Calculated properties

Calculations on Sc-substituted wurtzite AlN (25% cation-site substitution) ((0001) epitaxial film, biaxial strain of -2%, alloy modelled by one Al₃₆Sc₁₂N₄₈ SQS, spatially uniform P reversal passing through hexagonal BN-like layers) with DFT (r2SCAN) (remark: not checked against measurements) yield a switching barrier of 445.5 meV per formula unit and an energy of the reversed state relative to the start, with the dopants left in place of 4.1 meV per formula unit.
With LAK on r2SCAN geometries, we obtain for rhombohedral InGaZnO₄ (R3m) with Ce substituting for 25% of the In (3.1×10²¹ dopants per cm³) (layered Ga/Zn ordering, periodically repeated neutral impurities, r2SCAN lattice of the pure host crystal, spin-orbit coupling not included) (remark: not checked against measurements; dopant states pin the Fermi level, so the carrier count is an estimate) a shift of the valence band edge on doping (aligned at the host's cores) of -0.001 eV, a spectral weight kept by the valence band edge of 98 %, a share of the valence band edge on Ce of 0.2 %, a spin splitting of the valence band edge (minority minus majority) of 0.001 eV, a shift of the conduction band edge on doping (aligned at the host's cores) of 0.318 eV and a spectral weight kept by the conduction band edge of 87 %.
With LAK on r2SCAN geometries, we obtain for a Zn atom (neighbours O at 1.91, 1.98, 2.00 and 2.04 Å; nearest metal Zn at 2.73 Å; 3.41 Å from the defect) at interstitial H (charge 0; as H on metal; nearest metals Zn at 1.7 Å, Ga at 1.9 Å, Ga at 2.7 Å, Zn at 2.9 Å and Ga at 2.9 Å) in Ga-Zn-O in the amorphous phase (Ga:Zn at. ratio 1:2) (remark: a learned potential made the glass; the structure isn't a minimum in HSE06; the isotropic part lacks core polarization; this form is never the stable one in HSE06) an isotropic ⁶⁷Zn hyperfine coupling of -7.8 MHz, a principal ⁶⁷Zn hyperfine value (smallest in size) of -6.6 MHz, a principal ⁶⁷Zn hyperfine value (middle in size) of -8.0 MHz and a principal ⁶⁷Zn hyperfine value (largest in size) of -8.8 MHz.
With HSE06-D3//r2SCAN+rVV10, we obtain for TiCl4 adsorbed on GaN(0001), with H on three in four of the top Ga atoms (coverage 0.95 per nm², intact) (remark: not checked against measurements; the slab has an unscreened polarization field; a bond of the surface opens) an adsorption energy (negative if bound) of -2.19 eV.